(2×1)-reconstructed Si(100) surface with one Si–OH and one Si–H per dimer, all Si–OH on the same side of the row, surface Si atom (bonded to H and 2 Si, and to O of the adsorbate; 1.4 Å below the adsorbate-free surface's top heavy atom) beside reacted N2O (split into N2 (with no bond to the surface) and O (on Si)), adsorption density 0.85 nm⁻² by PBEsol ΔSCF on r2SCAN+rVV10 geometries (remark: other products may be lower) → silicon 2p3/2 ionisation energy referred to the adsorbate-free surface's vacuum level after calibration against a single measured line 104.79 eV, Si 2p3/2 BE shift from the substrate signal 1.08 eV
dehydrated a-SiO2 (strained, exposed Si sites, 1.4 free OH nm⁻²), surface Si atom (bonded to 3 O, and to O of the adsorbate; 1.5 Å below the adsorbate-free surface's top heavy atom) beside reacted tBuCOOH (split into C5H9O2 (on Si) and H (on O)), adsorption density 0.69 nm⁻² by PBEsol ΔSCF on r2SCAN+rVV10 geometries (remark: its lab check passed, but had no case like this; one small patch, and a learned potential made the glass; the surface is metastable, as it has a lower form; other products may be lower) → silicon 2p3/2 ionisation energy referred to the adsorbate-free surface's vacuum level after calibration against a single measured line 108.86 eV, Si 2p3/2 BE shift from the substrate signal 0.29 eV